Task: estimate the RPBE ΔSCF on r²SCAN+rVV10 geometries result for a surface Al atom (bonded to 6 Ru and 2 Al, and to O of the adsorbate; level with the adsorbate-free surface's top heavy atom) beside reacted SOCl2 (split into OS (on Al and Ru) and 2 × Cl (on Al and Ru)) on clean RuAl(110) surface (coverage 1.00 per nm²) (remark: its lab check passed, but had no case like this; its calibration, in a metal, may not carry over; other products may be lower).
Answer: core-level Al 2p3/2 binding energy (from the Fermi level, calibrated to one measured line) 72.33 eV

Task: estimate the r²SCAN+rVV10 result for the reaction NH3(g) + CH3* → NH2* + CH4(g) (exchange with a surface group; the molecule's H atom bonds to the surface group's C atom, and the rest of the molecule stays on the surface) at a surface Ga atom on otherwise hydrogen-covered (0001) face of GaN subjected to +1.5% strain parallel to the surface (H on three top atoms in four, a neighbouring Ga bears H, 1.08 nm² cell).
Answer: Bader charge of the reacting Ga atom at the transition state 1.64 e, Bader charge of the reacting C atom at the transition state -0.43 e, Bader charge of the reacting N atom at the transition state -1.26 e and Bader charge of the reacting H atom at the transition state 0.34 e

Q: What does HSE06 on r²SCAN geometries give for an O atom (bonded to 2 In and 1 Ga at 1.93 to 2.14 Å) in amorphous InGaZnO_x (In/Ga/Zn molar ratio 2/2/1) (defect-free, quenched sample 4) (remark: such values missed their lab check; a learned potential made the glass)?
A: The quadrupole coupling C_Q of ¹⁷O is 5.31 MHz.

Task: estimate the G0W0 from r²SCAN result for amorphous In_2Ga_1Zn_2O_x (remark: a learned potential made the glass; larger cells give narrower gaps).
Answer: calculated gap with tail states 2.67 eV

Task: estimate the HSE06 on r²SCAN geometries result for an In atom (bonded to 6 O at 2.10 to 2.27 Å) in InGaZnO4 (amorphous, quench rate = 270 K/ps) (defect-free, quenched sample 2) (remark: such values missed their lab check, which had only other elements; a learned potential made the glass).
Answer: quadrupole coupling C_Q of ¹¹⁵In -201 MHz

Task: estimate the HSE06 on r²SCAN geometries result for an O atom (bonded to 2 Ga and 1 Zn; 3.12 Å from the defect) at an O vacancy holding one H (charge -1; as H on metal; the missing O was bonded to 1 Ga and 3 Zn; nearest metals Ga at 1.5 Å, Zn at 1.7 Å, Zn at 1.8 Å, Zn at 2.0 Å and Ga at 3.3 Å) in amorphous GaZnO_x (Ga/Zn = 1/1) (remark: such values missed their lab check; a learned potential made the glass; metals trap two of the electrons, and in HSE06 such forms are almost never as stable as charge +1).
Answer: quadrupole coupling C_Q of ¹⁷O 6.27 MHz

Task: estimate the LAK on r²SCAN geometries result for a Zn atom (bonded to 4 O; 3.95 Å from the defect) at an O vacancy holding two H (charge +2; as one H on metal and a hydroxyl; the missing O was bonded to 2 In and 2 Ga; nearest metals Ga at 1.8 Å, Ga at 2.2 Å, In at 2.4 Å, In at 2.5 Å and Zn at 3.5 Å) in amorphous In-Ga-Zn oxide (In:Ga:Zn = 4:2:3) (remark: such values missed their lab check; a learned potential made the glass).
Answer: quadrupole coupling C_Q of ⁶⁷Zn 19.8 MHz

Task: estimate the ωB97M-V//ωB97X-D3(BJ) result for gaseous CHBr3 (name: tribromomethane).
Answer: vertical ionization energy 10.39 eV

Q: What does PBE0-D3(BJ) give for gaseous Al2Cl6?
A: The shortest Al-Cl distance (centre to ligand) is 2.074 Å, the longest Al-Cl distance (centre to ligand) is 2.264 Å, the intrinsic atomic orbital charge on the central Al is 0.95 e, the Bader charge on the central Al is 2.42 e and the distance between the two central atoms is 3.158 Å.

Q: What does DFT-PBEsol give for the band of the antisymmetric Si-O stretch of O bonded to two Si (one mode per cell) at the reacting site after the step O-H* + SiPh(OMe)3 → O-SiPh(OMe)2* + MeOH on amorphous SiO2 with 4.1 OH per nm² (1.5 nm² cell) (remark: not checked against measurements; one small patch, and a learned potential made the glass; the product may have lower forms)?
A: The infrared intensity (per cell, field normal to the surface) is 280 km/mol.

Q: What does rev-vdW-DF2 with spin-orbit coupling give for a 3-layer stack of WSe2 in AbA BcB AbA stacking (sites lettered from the bottom, anions in capitals, doped by two symmetric gates, carriers at 300 K, atoms held fixed) (remark: not checked against measurements)?
A: The share of the carriers on layer 1 from the bottom with 0.3×10¹³ holes per cm² is 0.18, the share of the carriers on layer 2 from the bottom with 0.3×10¹³ holes per cm² is 0.64, the share of the carriers on layer 3 from the bottom with 0.3×10¹³ holes per cm² is 0.18, the share of the carriers on layer 1 from the bottom with 0.3×10¹³ electrons per cm² is 0.31, the share of the carriers on layer 2 from the bottom with 0.3×10¹³ electrons per cm² is 0.39 and the share of the carriers on layer 3 from the bottom with 0.3×10¹³ electrons per cm² is 0.31.

Task: estimate the r²SCAN+rVV10 result for a free-standing (-111) film of 5 cation layers cut from monoclinic (P21/c) HfO2 (with 1 H2O taken up on each face per 44 Å² cell) (remark: not checked against measurements; sensitive to the arrangement of H).
Answer: magnitude of the difference between its faces' vacuum levels 0.00 eV and change in ionisation energy from the bare film (from the bulk band edge, mean of both faces) -0.83 eV

Q: What does r²SCAN-D4//ωB97X-D3(BJ) give for the electron-induced cleavage of a free (CF3CO)2O molecule into neutral CF3CO2, the CF3CO⁺ fragment ion and 2 outgoing electrons (parent molecule: trifluoroacetic anhydride)?
A: The thermochemical threshold energy at 0 K is 12.22 eV.

Q: What does r²SCAN+rVV10 give for the reaction [S]* + HfCl4 → Cl* + [S]HfCl3* at a full inhibitor layer of butanethiol (bound by BuSH → C4H9* + S* + ½ H2; 2.7 per nm²) on clean tungsten (110) surface (1.48 nm² cell) (remark: an unconfirmed saddle)?
A: The reacting Hf-S distance at the transition state is 2.59 Å, the reacting Hf-Cl distance at the transition state is 3.40 Å and the reacting Cl-W distance at the transition state is 2.48 Å.

Task: estimate the ωB97M-V//r²SCAN+rVV10 result for CF2 adsorbed on hydroxylated α-Al2O3(0001), with 15.3 bridging OH per nm² (coverage 0.73 per nm², intact) (remark: not checked against measurements).
Answer: adsorption energy (negative if bound) -0.49 eV

Q: What does HSE06 on r²SCAN+rVV10 geometries give for wurtzite-structure GaN with 16.7% of its cation sites occupied by Y ((0001) film at +2% biaxial strain, one quasi-random Ga40Y8N48 cell, uniform polarization reversal through the layered hexagonal structure) (remark: not checked against measurements)?
A: The switching barrier is 365.7 meV per formula unit.

Q: What does r²SCAN-D4//ωB97X-D3(BJ) give for CH2CN → CHCN + H (gas phase) (parent molecule: cyanomethyl radical) (remark: not checked against measurements)?
A: The bond dissociation energy at 0 K is 4.21 eV.

Q: What does r²SCAN+rVV10 give for interstitial Si in alpha-GeTe (R3m) (remark: the spin is unsure; a lower state may be missing; this charge state isn't settled)?
A: The local moment on the Si atom (charge +1, in its PAW sphere) is 0.06 μB and the local moment on the Si atom (charge -1, in its PAW sphere) is 0.04 μB.

Q: What does r²SCAN+rVV10 give for N dopant on the O site at the 180° (010) domain wall in orthorhombic Pca2_1 ZrO2 (with the tetragonal pattern reversed and the polar layers in register, which is locally Pbca, charge -1, defect at (0.25, 0.25, 0.25) of the non-polar parent's cell, 4-fold O site, one defect per 54 Å² of wall)?
A: The shortest bond of N (at its best place at the wall) is 2.10 Å, the Bader charge of N (at its best place at the wall) is -1.67 e, the shortest bond of N (in its preferred domain) is 2.10 Å and the Bader charge of N (in its preferred domain) is -1.68 e.

Q: What does r²SCAN+rVV10 give for free-standing 2H-WTe2 monolayer with Zr at the W site (remark: such values missed their lab check)?
A: The transition level above valence band (-1/-2) is 1.10 eV, the transition level below conduction band (-1/-2) is 0.07 eV and the transition level relative to the vacuum level (-1/-2) is -3.77 eV.

Task: estimate the DFT-r2SCAN result for Cu transport along the Σ9 (221) symmetric [1-10]-tilt grain boundary in face-centered cubic Au (remark: this method missed its lab check).
Answer: energy of the substitutional Cu above the most stable state of Cu there 0.00 eV, energy of the pair of substitutional Cu and a vacancy on Au sites above the most stable state of Cu there 0.42 eV and energy of the Cu interstitial or interstitialcy above the most stable state of Cu there 0.17 eV

Task: estimate the r²SCAN+rVV10 result for wurtzite GaN with Zn on 4.17% of the cation sites and Nb on 2.08% of the cation sites (stress-free, one quasi-random Ga45Zn2NbN48 cell).
Answer: mean Bader charge of Ga 1.67 e, mean Bader charge of Zn 1.12 e, mean Bader charge of Nb 2.38 e and mean Bader charge of N -1.66 e

Q: What does DLPNO-CCSD(T)/CBS//B3LYP-D4 plus ωB97M-V/SMD solvation with no outer waters and a literature proton hydration energy give for the addition of H2O to aqueous [SiF2(OH)2] with loss of H⁺ to form [SiF2(OH)3]⁻ (remark: the same calculation in ωB97M-V/SMD missed its lab check; the method's mean absolute error on like measurements is 4.4 log units)?
A: The pKa at 25 °C is 5.6.

Q: What does rev-vdW-DF2 give for AlHI* → AlI* + H* on Al/Rh-terminated RhAl(110) (remark: this method missed its lab check; a bond is so stretched that an adsorbate may be little more than its pieces)?
A: The activation barrier from the adsorbed reactant is 0.01 eV.

Task: estimate the DFT-PBEsol result for diffusion of the interstitial C along the coincidence interface of Al3Sc(111) with Ti-terminated TiN(111) (matched at 1:4 surface cells, rotated by 0°, TiN strained by -3.4% and -3.4%) (remark: the same calculation in r2SCAN missed its lab check; an idealized interface).
Answer: migration barrier (along [10-1]) 1.67 eV, migration barrier (along [-12-1]) 1.67 eV, migration barrier in the easiest direction minus the bulk's -0.23 eV and migration barrier in the easiest direction minus the bulk's, plus the segregation energy -0.94 eV

Task: estimate the DFT-r2SCAN result for a free-standing 1.81 nm thick (110) film of MoSi2 (I4/mmm) (8 atomic layers, with 5.6 N atoms/nm² adsorbed in an ordered layer on the top face).
Answer: density of states at the Fermi level (per atom of the conductor) 0.269 states/(eV atom)

Q: What does LAK on r²SCAN geometries give for an O atom (bonded to 4 Zn; 3.98 Å from the defect) at an O vacancy holding two H (charge +2; as one H on metal and a hydroxyl; the missing O was bonded to 2 In and 2 Zn; nearest metals In at 2.0 Å, Zn at 2.5 Å, In at 2.8 Å, Zn at 3.1 Å and Zn at 3.5 Å) in amorphous In-Ga-Zn oxide (In:Ga:Zn = 1:1:2) (remark: such values missed their lab check; a learned potential made the glass)?
A: The quadrupole coupling C_Q of ¹⁷O is 1.80 MHz.

Q: What does DFT-r2SCAN give for an In atom (neighbours O at 2.08, 2.08, 2.11 and 2.14 Å; H at 1.97 Å; nearest metal In at 3.00 Å; 1.97 Å from the defect) at interstitial H (charge 0; as H on metal; nearest metals Zn at 1.9 Å, In at 2.0 Å, Ga at 2.6 Å, In at 2.9 Å and Zn at 3.0 Å) in amorphous InGaZnO_x (In/Ga/Zn molar ratio 3/1/2) (remark: a learned potential made the glass; the structure isn't a minimum in HSE06; this method's Ga and In couplings were 30 to 70% too small in two measured radicals; the isotropic part lacks core polarization; this form is never the stable one in HSE06)?
A: The isotropic ¹¹⁵In hyperfine coupling is -237 MHz, the principal ¹¹⁵In hyperfine value (smallest in size) is -197 MHz, the principal ¹¹⁵In hyperfine value (middle in size) is -249 MHz and the principal ¹¹⁵In hyperfine value (largest in size) is -265 MHz.

Q: What does B2GP-PLYP-D3(BJ)//ωB97X-D3(BJ) give for the gas-phase dissociation PhCN → C7H4N (SMILES N#Cc1[c]cccc1) + H (parent molecule: benzonitrile) (remark: not checked against measurements)?
A: The bond dissociation energy at 0 K is 4.84 eV.

Task: estimate the r²SCAN+rVV10 + harmonic transition-state theory on rescaled r²SCAN geometries and vibrations result for H_i migration in Re (P6_3/mmc) (no tunneling, in the fastest direction, along [001]) (remark: the same calculation in r2SCAN missed its lab check on activation energies).
Answer: log10 of the diffusivity in m²/s (100 °C) -13.9, log10 of the diffusivity in m²/s (400 °C) -10.5, log10 of the diffusivity in m²/s (800 °C) -9.0, activation energy of diffusion (Arrhenius slope at 400 °C) 0.56 eV and log10 of the diffusion prefactor D0 in m²/s (400 °C) -6.3

Q: What does r²SCAN+rVV10 give for an unsupported 6-cation-layer (001) slab cleaved from ferroelectric o-ZrO2 (Pca21) (polar axis c, with 1 × (NH2⁻ added on the positive face and H⁺ added on the negative face) per 27 Å² cell) (remark: not checked against measurements; rough, as the bare film leaves this phase)?
A: The energy change from the bare film (per pair of charges put on the faces, taking up NH3, negative if favorable) is -1.027 eV.

Task: estimate the r²SCAN+rVV10 result for an unsupported 8-cation-layer (111) slab cleaved from ferroelectric o-Hf0.5Zr0.5O2 (Pca21) (polar axis c, Hf and Zr in alternate planes, with 4 H2O taken up on each face per 45 Å² cell) (remark: not checked against measurements).
Answer: mean bond length of OH bound to 2 cations (at the polarization's positive face) 2.20 Å, mean Bader charge of OH bound to 2 cations (at the polarization's positive face) -0.71 e, mean bond length of OH bound to 3 cations (at the polarization's positive face) 2.29 Å, mean Bader charge of OH bound to 3 cations (at the polarization's positive face) -0.70 e, mean bond length of H2O bound to 1 cation (at the polarization's positive face) 2.42 Å and mean Bader charge of H2O bound to 1 cation (at the polarization's positive face) -0.01 e